Simulation summary

La5Ni2In (space group I4/mcm); DFT (r2SCAN); N_5d(E$_F$) of La in states/(eV·La atom) 0.87; N_4f(E$_F$) of La in states/(eV·La atom) 0.092; N_3d(E$_F$) of Ni in states/(eV·Ni atom) 0.29; N_5s(E$_F$) of In in states/(eV·In atom) 0.030; N_5p(E$_F$) of In in states/(eV·In atom) 0.60
ScRu$_2$In (space group P4/mmm, No. 123); DFT (r2SCAN); N_3d(E$_F$) of Sc in states/(eV·Sc atom) 0.21; N_4d(E$_F$) of Ru in states/(eV·Ru atom) 1.34; N_5s(E$_F$) of In in states/(eV·In atom) 0.018; N_5p(E$_F$) of In in states/(eV·In atom) 0.18
Fe2Ni3Rh (space group Cmmm); DFT (r2SCAN); N_3d(E$_F$) of Fe in states/(eV·Fe atom) 0.66; N_3d(E$_F$) of Ni in states/(eV·Ni atom) 0.44; N_4d(E$_F$) of Rh in states/(eV·Rh atom) 0.52
CsInO (space group Cmce, No. 64); r2SCAN+rVV10; N_5s(E$_F$) of In in states/(eV·In atom) 0.013; N_5p(E$_F$) of In in states/(eV·In atom) 0.030; N_2p(E$_F$) of O in states/(eV·O atom) 0.012
Pt$_2$CrS$_6$ (space group C2/m, No. 12); r2SCAN+rVV10; N_5d(E$_F$) of Pt in states/(eV·Pt atom) 0.17; N_3d(E$_F$) of Cr in states/(eV·Cr atom) 0.47; N_3p(E$_F$) of S in states/(eV·S atom) 0.39
ScCoBN (space group P4/nmm, No. 129); DFT (r2SCAN); N_3d(E$_F$) of Sc in states/(eV·Sc atom) 0.23; N_3d(E$_F$) of Co in states/(eV·Co atom) 0.67; N_2p(E$_F$) of B in states/(eV·B atom) 0.051; N_2p(E$_F$) of N in states/(eV·N atom) 0.030
Y3AsSe2 (space group Immm); DFT (r2SCAN); N_4d(E$_F$) of Y in states/(eV·Y atom) 0.67; N_4s(E$_F$) of As in states/(eV·As atom) 0.004; N_4p(E$_F$) of As in states/(eV·As atom) 0.075; N_4p(E$_F$) of Se in states/(eV·Se atom) 0.071
Zr4CuSi (space group P4/mcc); DFT (r2SCAN); N_4d(E$_F$) of Zr in states/(eV·Zr atom) 1.20; N_3d(E$_F$) of Cu in states/(eV·Cu atom) 0.14; N_3p(E$_F$) of Si in states/(eV·Si atom) 0.17
Cu$_6$AuZn$_2$ (space group C2/m, No. 12); DFT (r2SCAN); N_3d(E$_F$) of Cu in states/(eV·Cu atom) 0.084; N_5d(E$_F$) of Au in states/(eV·Au atom) 0.072; N_3d(E$_F$) of Zn in states/(eV·Zn atom) 0.007
CaAgIn (space group Imm2, No. 44); DFT (r2SCAN); N_3d(E$_F$) of Ca in states/(eV·Ca atom) 0.41; N_4d(E$_F$) of Ag in states/(eV·Ag atom) 0.051; N_5s(E$_F$) of In in states/(eV·In atom) 0.042; N_5p(E$_F$) of In in states/(eV·In atom) 0.81
SrRh$_2$Sb$_2$ (space group P4/nmm, No. 129); DFT (r2SCAN); N_4d(E$_F$) of Sr in states/(eV·Sr atom) 0.37; N_4d(E$_F$) of Rh in states/(eV·Rh atom) 0.59; N_5s(E$_F$) of Sb in states/(eV·Sb atom) 0.045; N_5p(E$_F$) of Sb in states/(eV·Sb atom) 0.36
La$_6$Bi$_3$Sb$_2$Te (space group C2/m, No. 12); r2SCAN+rVV10; N_5s(E$_F$) of Te in states/(eV·Te atom) 0.001; N_5p(E$_F$) of Te in states/(eV·Te atom) 0.037
La$_3$Ag$_4$Si$_4$ (space group Immm, No. 71); DFT (r2SCAN); N_5d(E$_F$) of La in states/(eV·La atom) 0.45; N_4f(E$_F$) of La in states/(eV·La atom) 0.047; N_4d(E$_F$) of Ag in states/(eV·Ag atom) 0.067; N_3p(E$_F$) of Si in states/(eV·Si atom) 0.27
NiRuSi (space group Pnma); DFT (r2SCAN); N_3d(E$_F$) of Ni in states/(eV·Ni atom) 0.65; N_4d(E$_F$) of Ru in states/(eV·Ru atom) 1.11; N_3p(E$_F$) of Si in states/(eV·Si atom) 0.12
V2S3 (space group P21/c); DFT (r2SCAN); N_3d(E$_F$) of V in states/(eV·V atom) 0.43; N_3p(E$_F$) of S in states/(eV·S atom) 0.13
ScHf3Ti2 (space group P-62m); DFT (r2SCAN); N_3d(E$_F$) of Sc in states/(eV·Sc atom) 0.31; N_5d(E$_F$) of Hf in states/(eV·Hf atom) 0.60; N_3d(E$_F$) of Ti in states/(eV·Ti atom) 0.63